Computed values

Formula  Space group  System  Method  DMFT spectral gap in the paramagnetic state [eV]  DMFT mass enhancement 1/Z  γ<sub>DMFT</sub> per f.u. [mJ/(mol K²)]  Largest PM-state long-lived site magnetic moment along one axis calculated with DMFT [μ_B]  max. local √⟨m_z²⟩ (DMFT) [μ_B]
tetragonal CrMo<sub>3</sub>  P4/nmm  double counting: fixed, bands: r2scan, kelvin: 600  r2SCAN+DMFT at 600 K with a fixed double counting, paramagnetic  0.0  1.18  5.8  0.19  1.98